DFT results

rhombohedral Mg3ZnSn2Si2O12 (space group No. 146) by DFT-PBEsol -> excess enthalpy over a mechanical mixture of R3 Zn2SnSiO6 and R3 Mg2SnSiO6 -1.047 meV per atom
A-type La2O3, (0001)-oriented surface, d_slab = 12.1 Å by WC (remark: doubtful: it includes the strain energy of another functional's geometry) -> E_surf 0.86 J m⁻²
monoclinic OsSbS (space group No. 14), (001)-oriented surface, d_slab = 5.8 Å by DFT-HSE06 -> workfunction 4.86 eV
orthorhombic platinum nickel silicide (PtNiSi2) (space group No. 26), Pd atom occupying a Ni lattice site, sublattice concentration 1/8 by DFT-PBE -> electronic DOS in a window of about ±0.4 eV centered on the Fermi energy 0.269 states/eV per atom
orthorhombic potassium magnesium phosphide (KMgP) (space group No. 67), Ba atom occupying a K lattice site, at a (110) biaxial strain of -4.5% (ordered structure's axes), site fraction 1/8 by SevenNet-l3i5+D3(BJ) (machine-learned potential) -> substitution energy E_sub -0.72 eV
orthorhombic TiGeSi (space group No. 22), (110)-oriented surface, d_slab = 8.4 Å by DFT-PBE -> electronic DOS in a window of about ±0.2 eV centered on the Fermi energy 0.559 states/eV per atom
trigonal hafnium zirconium selenide (Hf2ZrSe6) (space group No. 162), two-dimensional (2D) nanosheet, N = 3 layers by PBE0@PBE -> calculated lowest direct band-gap energy E_dir 2.723 eV
CaMg, (11-20) film, about 7 Å thick ({110} on the underlying cubic axes), with Li for the outermost Ca by DFT-PBE -> avg. NN distance rNN 3.257 angstrom, z_max − z_min of the atomic positions 5.075 angstrom, substituent–host nearest-neighbor distance in the film 3.273 angstrom